DFT results

Q: What does ωB97X-D3(BJ) give for gaseous Sb(OMe)⁺ (doublet, cation of: methoxoantimony)?
A: The zero-point energy is 1.131 eV, the lowest harmonic wavenumber is 114 cm-1 and the highest harmonic wavenumber is 3197 cm-1.

Task: estimate the ωB97X-D3(BJ) result for gaseous CH2NMe2⁻ (singlet, anion of: dimethylaminomethyl radical) (remark: the ion is at best metastable).
Answer: zero-point energy 2.853 eV

Task: estimate the ωB97X-D3(BJ) result for gaseous BBr⁻ (doublet, anion of: boron monobromide).
Answer: zero-point energy 0.025 eV and harmonic wavenumber 396 cm-1

Q: What does ωB97X-D3(BJ) give for gaseous RuMe2⁺ (quartet, cation of: dimethylruthenium)?
A: The zero-point energy is 1.908 eV.

Q: What does ωB97X-D3(BJ) give for gaseous Mg(OEt)2 (name: diethoxomagnesium)?
A: The zero-point energy is 3.821 eV.

Q: What does ωB97X-D3(BJ) give for gaseous InMe(OSiH3)⁻ (singlet, anion of: methyl(siloxo)indium)?
A: The zero-point energy is 1.689 eV.

Task: estimate the ωB97X-D3(BJ) result for gaseous Sn(NMe2)4⁻ (doublet, anion of: tetrakis(dimethylamido)tin (TDMASn)).
Answer: zero-point energy 8.815 eV

Q: What does ωB97X-D3(BJ) give for gaseous MnH(CO)2⁻ (quartet, anion of: dicarbonylhydridomanganese)?
A: The zero-point energy is 0.518 eV, the lowest harmonic wavenumber is 103 cm-1 and the highest harmonic wavenumber is 1959 cm-1.

Task: estimate the ωB97X-D3(BJ) result for gaseous Pd(allyl)⁻ (singlet, rearranged, anion of: (allyl)palladium).
Answer: zero-point energy 1.847 eV

Q: What does ωB97X-D3(BJ) give for gaseous AsF2Cl⁻ (doublet, anion of: chlorodifluoroarsine)?
A: The zero-point energy is 0.113 eV.

Task: estimate the ωB97X-D3(BJ) result for gaseous TeEt2⁻ (doublet, in loosely held pieces, anion of: diethyltellurium) (remark: the ion is at best metastable).
Answer: zero-point energy 3.413 eV

Task: estimate the ωB97X-D3(BJ) result for gaseous Se(iPr)Cl⁻ (doublet, anion of: chloro(isopropyl)selenium).
Answer: zero-point energy 2.582 eV

Q: What does ωB97X-D3(BJ) give for gaseous Sn(NEtMe)4⁻ (doublet, anion of: tetrakis(ethylmethylamido)tin)?
A: The zero-point energy is 11.954 eV.

Task: estimate the ωB97X-D3(BJ) result for gaseous SnFBr3⁻ (doublet, anion of: tribromofluorotin).
Answer: zero-point energy 0.096 eV, lowest harmonic wavenumber 18 cm-1 and highest harmonic wavenumber 566 cm-1

Q: What does ωB97X-D3(BJ) give for gaseous GaH(OEt) (name: ethoxohydridogallium)?
A: The zero-point energy is 2.068 eV.

Q: What does ωB97X-D3(BJ) give for gaseous SnCl3(OSiMe3) (name: trichloro(trimethylsiloxo)tin)?
A: The zero-point energy is 3.266 eV.